First-principles data

When rhombohedral Pb3VPO8 [R3m, no. 160] is calculated with r2SCAN meta-GGA (remark: doubtful: it includes the strain energy of another functional's geometry), the ΔHf is -2.11 eV per atom.
When HfSnS4 [P3m1] is calculated with DFT (PBE) (remark: doubtful: it includes the strain energy of another functional's geometry), the ΔHf is -1.00 eV per atom.